- adlayer of atomic H on Si-terminated MnP-type RhSi(011) (axes b < a < c), 1.58 nm² cell: rev-vdW-DF2 (remark: lies above a mixture of thinner and denser layers in rev-vdW-DF2) work function at an adsorbate density of 2.5 nm⁻² 5.05 eV, layer-averaged Bader charge of the adsorbates at a surface density of 2.5 nm⁻² -0.50 e, work function at an adsorbate density of 5.1 nm⁻² 5.19 eV, layer-averaged Bader charge of the adsorbates at a surface density of 5.1 nm⁻² -0.49 e
- low-density amorphous InGaZnO4 (5.24 g/cm³), Ga atom (bonded to 4 O at 1.81 to 1.87 Å), defect-free, quenched sample 7: r2SCAN with semicore states (remark: such values missed their lab check; a learned potential made the glass) C_Q(⁷¹Ga) -19.0 MHz
- dissociative electron ionisation of isolated CH3CF3 to CF3CH2⁺ + H + 2e⁻ (cation rearranged), parent molecule: 1,1,1-trifluoroethane: CCSD(T)//ωB97X-D3(BJ) thermodynamic threshold (T = 0 K) 13.53 eV
- cubic titanium nitride (TiN) (space group No. 225), freestanding 1.48 nm thick membrane with (100) surface orientation, made, 7 atomic layers: PBEsol on rescaled r2SCAN geometries (remark: not checked against measurements) energy ΔE above the bulk crystalline phase (T = 0 K) 0.120 eV per atom, surface excess energy based on nominal area at 0 K 1.52 J/m^2
- reaction MoCp(CO)2(NO)* + O* → Mo(CO)2(NO)* + cyclo[CH(O)CHCHCHCH]* on Mo(111): RPBE//rev-vdW-DF2 (remark: only an estimate, as no saddle converged) activation energy relative to the separately adsorbed reactants 2.41 eV
- (Al + F)-doped rutile TiO2 (16-f.u. cell, 1 Ti replaced with Al, 1 O replaced with F), lowest arrangement found, stress-free, space group Cm, the ideal rutile cell's axes a ≤ b: r2SCAN+rVV10 (remark: not checked against measurements) unit cell parameter a 4.577 angstrom, lattice constant b 4.577 angstrom, lattice parameter c 2.946 angstrom, unit-cell volume per formula unit (V/Z) 30.86 Å3, maximum deviation from 90° of the angles between lattice vectors 0.4 degrees
- free pair of neutral hydrogen and zinc atoms, lowest electronic state found, classical scattering by the repulsive part of the potential, by centre-of-mass energy: scalar-relativistic Hartree-Fock (remark: not checked against measurements) diffusion cross-section Q⁽¹⁾ at E = 100 eV 0.761 Å², diffusion cross-section Q⁽¹⁾ at E = 300 eV 0.348 Å², diffusion cross-section Q⁽¹⁾ at E = 1000 eV 0.127 Å², diffusion cross-section Q⁽¹⁾ at E = 3000 eV 0.0391 Å²
- α-alumina (space group No. 167), vacancy on the O sublattice, charge +2, no free-carrier scattering, 1e20 defects/cm³, 300 K, relaxation-time approximation: PBEsol (partly with r2SCAN force constants) + T-matrix and Boltzmann transport (remark: the same calculation in r2SCAN missed its lab check on dopants that give free carriers; the defect's scattering is probably a little low; a lower structure may have been missed; this charge state may not be the stable one) frequency up to which the spectral thermal conductivity integrates to 50% of κ_lat 4.3 THz, phonon mean free path at 50% cumulative thermal conductivity 54 nm
- clean (010) face of orthorhombic NiSi (Pnma, shortest axis b), surface Ni atom (bonded to 4 Si, and to Cl of the adsorbate; 0.2 Å above the adsorbate-free surface's top heavy atom) beside reacted GaCl3 (split into Cl2Ga (on Ni and Si) and Cl (on Si)), coverage 0.89 per nm²: r2SCAN on r2SCAN+rVV10 geometries (remark: the thin slab distorts; the surface is metastable, as it has a lower form; other products may be lower) ground-state q_Bader(Ni) -0.34 e, atoms-in-molecules (AIM) charge on Ni with the core vacancy present and its charge counted 0.01 e
- P42/nmc tetragonal Hf0.5Zr0.5O2, Ga on 6.25% of cation sites, compensating O vacancies on 1.56% of O sites, clamped to the polar phase's (111) plane at +1% biaxial strain, in its own lowest orientation, one quasi-random Hf15Zr15Ga2O63 cell: r2SCAN+rVV10 (remark: the tetragonal cell is distorted, and is tetragonal only on average) Bader charge of Ga (average) 1.99 e, Bader charge of Hf (average) 2.73 e, Bader charge of Zr (average) 2.69 e, Bader charge of O (average) -1.35 e
- hexagonal tantalum nitride (TaN) (space group No. 187), WC-type structure, under a constant hydrostatic pressure of 4 GPa, in shear on (0001) along [1-100], other stresses relaxed, stress and strain counted from the hydrostatic state: DFT (r2SCAN) relative change in shear-plane spacing at 17.5% shear strain 1.3 %, relative change in shear-plane spacing at 19.2% shear strain 1.4 %, relative change in shear-plane spacing at 21% shear strain 1.6 %
- the reaction Rh(EtCp)(cod)(g) + 39/2 H2(g) → Rh(s) + 15 CH4(g), cod: 1,5-cyclooctadiene: ωB97M-V with measured sublimation enthalpies (remark: this method missed its lab check) ΔrH(298 K) -14.23 eV
- α-cristobalite SiO2(101) with 4.9 single silanols per nm², reaction Y-O-H* + Hf(NMe2)4 → Y-O-Hf(NMe2)3* + HNMe2 (next cycle's ligand exchange; following O-H* + YCp3 → O-Y(C5H5)2* + CpH and then O-Y(C5H5)2* + H2O → O-Y(C5H5)(OH)* + CpH and then O-Y(C5H5)(OH)* + H2O → O-Y(OH)2* + CpH; the grafted Y is bonded to three O and one OH of the surface), 1.63 nm² cell: rev-vdW-DF2//r2SCAN+rVV10 (remark: r2SCAN+rVV10 missed its lab check on barriers; a barrierless path may exist; a lower path may exist; a surface group had already gained or lost an atom, unlike in the equation; the reference surface relaxed to a lower form; the starting fragment isn't quite the equation's) activation barrier relative to the adsorbed state 0.19 eV, apparent barrier referenced to separated reactants -1.23 eV, reverse barrier from the adsorbed products 0.92 eV
- amorphous indium-zinc oxide (1:3 In:Zn), O atom (of a hydroxyl; neighbours Zn at 2.01 Å (which has 4 O), Zn at 2.23 Å (4 O), Zn at 2.32 Å (4 O), In at 2.47 Å (6 O); H at 0.989 Å; 0.99 Å from the defect) at an O vacancy holding two H (charge +2; as one H on metal and a hydroxyl; the missing O was bonded to 2 In and 2 Zn; nearest metals Zn at 1.8 Å, Zn at 2.3 Å, In at 2.5 Å, In at 2.6 Å and Zn at 2.8 Å): DFT (r2SCAN) (remark: such values missed their lab check; a learned potential made the glass) ¹⁷O QCC (C_Q) -5.40 MHz, quadrupolar asymmetry 0.58
- a 6-atom Co cluster on Pt(111), lowest form found, unreacted with the surface: RPBE (remark: the same calculation in r2SCAN+rVV10 missed its lab check) binding energy per atom relative to isolated adatoms (positive = bound) 0.36 eV, energy cost of splitting off one atom as an isolated adatom 0.52 eV, excess energy per atom relative to the bulk metal 0.57 eV, average binding energy per atom of the supported cluster, free-atom reference (positive = bound) 3.78 eV, fragmentation energy into adsorbed clusters of 4 and 2 atoms 0.96 eV, fragmentation energy into adsorbed clusters of 3 and 3 atoms 0.72 eV
- homogeneous gas reaction in which MoOCl4 and SiH(CH3)3 swap ligands to yield MoH(O)Cl3 and SiCl(CH3)3: ωB97X-D3(BJ) entropy of the singlet transition state relative to the separated reactants at 298 K and 1 bar -169.0 J/(mol K), ΔZPE‡ (singlet, relative to separated reactants) 3.8 kJ/mol
- gas-phase dissociation AsMe2(iPr) → AsMe(iPr) + CH3: PBE0-D3(BJ)//ωB97X-D3(BJ) (remark: not checked against measurements) bond dissociation energy D_0 2.72 eV
- antipolar orthorhombic (Pbca) Hf0.5Zr0.5O2 with Ti on 18.8% of the cation sites, stress-free, one quasi-random Hf13Zr13Ti6O64 cell: DFT (LDA) (remark: not checked against measurements) shortest cell edge in the pseudocubic setting 4.907 angstrom, second-longest pseudocubic lattice parameter 4.967 angstrom, longest pseudocubic lattice parameter 5.142 angstrom
- HCl-covered Si(100), 1.7 molecules/nm² adsorbed on the clean p(2×2) buckled-dimer reconstruction, 1.18 nm² cell: r2SCAN+rVV10 (remark: this method missed its lab check on level shifts) Ev of the slab relative to E_vac -5.50 eV, slab EC relative to the vacuum level -4.79 eV
- reaction Ru(chd)(CO)3* → Ru(cyclo[CH2CHCHCHCHCH])(CO)3* + H* on Ru(0001) precovered with 10.1 O per nm², 1.59 nm² cell, chd: 1,3-cyclohexadiene: RPBE//rev-vdW-DF2 (remark: this method puts whole depositions too far uphill) reaction energy for separately adsorbed reactants and products -0.32 eV
- amorphous HfO2 with 6.7 OH per nm², MoCl5 adsorbed on a full inhibitor layer of butylphosphonic acid (bound by BuPO3H2 + OH* → PC4H10O3* + H2O; 3.3 per nm²), less one molecule per cell,, 1.19 nm² cell: transition-state theory on rev-vdW-DF2//r2SCAN+rVV10 (remark: not checked against measurements; one patch of a glass that a learned potential made; with estimated vibrations) Arrhenius E_des for intact molecular desorption at 400 °C 1.12 eV, log10[k_des,mol (s⁻¹)] at 250 °C 8.2, log10[k_des,mol (s⁻¹)] at 400 °C 10.6, log10[k_des,mol (s⁻¹)] at 550 °C 12.2
- homogeneous gas reaction in which SiCl(CH3)3 and Si2H6 swap ligands to yield SiH(CH3)3 and SiH3SiH2Cl: ωB97M-V//ωB97X-D3(BJ) (remark: not checked against measurements) singlet TS enthalpy relative to isolated reactants (T = 298 K) 181.4 kJ/mol
- initially clean NiAl(110) after adsorption of 8.7 F atoms per nm², 0.92 nm² cell: RPBE//r2SCAN+rVV10 (remark: a rebuilt layer, which a real surface needn't reach; r2SCAN+rVV10 missed its lab check on level shifts) electron work function 4.49 eV, shift in work function (ΔΦ) caused by the surface modification -0.13 eV
- germanium-I, substitutional N dopant next to an interstitial F atom, at the measured lattice, charge 0, atom: Ge with 1 N at 1.96 Å and 3 Ge at 2.44 to 2.54 Å, 2.0 Å from the defect: DFT (r2SCAN) Ge Bader charge q (ground state) 0.57 e, defect-induced change in the Bader charge on germanium 0.57 e